baddeleyite-type HfO2, F–F complex (F_i–F_O), charge +1, spin 1/2, on the O site with 3 Hf at a mean 2.08 Å, about C1 symmetry, nucleus: Hf with 6 O at 2.04 to 2.22 Å and 2 F at 2.22 to 2.43 Å, 2.21 Å from the atom with the most spin; DD-PBE0 on HSE06 geometries (remark: a lower, rearranged state exists; the isotropic part lacks core polarization); isotropic component of the ¹⁷⁷Hf hyperfine tensor: -8.45 MHz; b(¹⁷⁷Hf) in A∥ = a + 2b: 0.96 MHz